- zinc-blende Ge0.5Si0.5, N at an interstitial site (N_i), ordered model, charge -1: r²SCAN interatomic distance r(N–Ge) to the 2nd through 3rd closest Ge atoms 3.18 Å, N–Ge stretching force constant for the 2nd to 3rd nearest Ge atoms 0.9 eV/Å²
- diamond-cubic Ge [Fd-3m], N on Ge's site, charge -1: PBEsol (remark: from a small supercell, whose images affect the defect strongly) radial distance R of the 4 nearest Ge atoms from N 2.13 Å
- rutile germanium oxide, N dopant on an O site (N_O), neutral, 1 unpaired electron: PBEsol radial distance R of the 2 nearest Ge atoms from N 1.92 Å, spring constant along the N–Ge axis for each of the 2 nearest Ge atoms 11.0 eV/Å², separation between nitrogen and its 3rd closest neighbouring germanium atom 1.93 Å, N–Ge stretching force constant for the 3rd nearest Ge atom 10.2 eV/Å², distance between N and its nearest O neighbour 2.49 Å, bond-stretching force constant k between N and its nearest O neighbor 6.2 eV/Å²